Calculated properties

When Cs<sub>5</sub>AuSOSe [P4mm] is calculated with HLE16 (remark: doubtful), the hole effective mass (harmonic mean over directions) is 9.117 m_e. When ordered SiSe<sub>0.5</sub>S<sub>1.5</sub> [C2] is calculated with r2SCAN, the hole effective mass (harmonic mean over directions) is 1.248 m_e, the modulus of rigidity (Hill average) is 20.74 GPa, the Young's modulus E in the Hill approximation is 50.11 GPa, the Γ-point frequency of the computational cell's topmost phonon branch is 538.6 cm⁻¹, the mixing energy relative to SiS<sub>2</sub> and SiSe<sub>2</sub> in the I-42d structure is 5.721 meV/atom and the ν<sub>H</sub> is 0.208. When Rb<sub>2</sub>LiAgThO<sub>4</sub> [Cm] is calculated with PBEsol (remark: doubtful), the hole effective mass (harmonic mean over directions) is 2.868 m_e. When Sr2PdTeO6 [C2/m] is calculated with PBEsol, the hole effective mass (harmonic mean over directions) is 3.068 m_e, the modulus of rigidity (Hill average) is 42.22 GPa, the Young's modulus E in the Hill approximation is 113.2 GPa, the ν<sub>H</sub> is 0.340 and the longitudinal wave velocity of the polycrystalline aggregate is 5.333 km/s. When Pb2ScNbO6 [R-3] is calculated with PBEsol, the hole effective mass (harmonic mean over directions) is 0.629 m_e. We ran PBEsol on CdZrO3 [Pnma] (remark: doubtful) and found that its hole effective mass (harmonic mean over directions) is 4.341 m_e. When ordered In<sub>0.2</sub>Al<sub>0.8</sub>N [I-4] is calculated with LDA (remark: doubtful), the hole effective mass (harmonic mean over directions) is 0.627 m_e. When K<sub>2</sub>CdTiO<sub>4</sub> [I-4] is calculated with r2SCAN (remark: doubtful), the hole effective mass (harmonic mean over directions) is 6.502 m_e.